face-centered cubic Pr; r2SCAN; ΔHf: 0.01 eV/atom